Calculated properties

Within GGA-PBEsol, the Mn-Mo-Ir compound MnMoIr6 [P-6m2] (spins parallel) is found to have a magnetization M of 0.29 μB/atom.
Within r2SCAN+rVV10, the copper germanide Cu2Ge [P4/nmm] (remark: doubtful: it includes the strain energy of another functional's geometry) is found to have an E_form of 0.07 eV per atom.
Within r²SCAN, the lead zinc selenide PbZnSe2 [C2/m] is found to have a directional harmonic mean hole mass ⟨1/mh*⟩⁻¹ of 0.547 m0.
Within AM05, the strontium ruthenium iron oxide SrRuFeO6 [P-31c] (-4.5% biaxial strain in the (0001) plane) is found to have a magnetization M of 0.42 μB/atom.